DFT results

PET-OMat-S (machine-learned potential) gives HfMoSn2S8 [C2/m, no. 12] an average volume per atom of 24 Å3/atom.

PBEsol predicts that MgZn3O4 [Pm] has an average volume per atom of 12 Å3/atom.

SevenNet-0 (machine-learned potential) gives Hf2GaAs3 [P-4m2] an average volume per atom of 19 Å3/atom.

LDA predicts that RbK2ScCl6 [R-3, no. 148] has an average volume per atom of 29 Å3/atom.

r2SCAN predicts that Ca2BiNbO6 [C2/m, no. 12] has an average volume per atom of 14 Å3/atom.

optB88-vdW predicts that TiNiCuAl [P-6m2] has an average volume per atom of 14 Å3/atom.

HISS predicts that CdGaSbSe [R3m] has an average volume per atom of 28 Å3/atom.

rVV10 gives CaSnI4 [C2/m, no. 12] an average volume per atom of 41 Å3/atom.

r2SCAN gives Nb3Ir2NiZnAl2 [Amm2, no. 38] an average volume per atom of 15 Å3/atom.

HSE06 predicts that Ba2LaTaO6 [I4/m, no. 87] has an average volume per atom of 16 Å3/atom.

r2SCAN gives Zr2Mo2C3Si [Imm2, no. 44] an average volume per atom of 13 Å3/atom.

HSE06+D3 predicts that Bi2S2BrI [Pmm2, no. 25] has an average volume per atom of 34 Å3/atom.

r2SCAN gives Cs2CaCdP2 [P-4m2, no. 115] an average volume per atom of 32 Å3/atom.

r²SCAN+rVV10 predicts that η-manganese(II) nitride (ε_[001] = -1.6%, uniaxial) has an average volume per atom of 10 Å3/atom.

HSE12s predicts that Au2CdSnTe4 [I-42m] has an average volume per atom of 33 Å3/atom.

HSE06 gives W2AuPd3 [Pmm2, no. 25] an average volume per atom of 15 Å3/atom.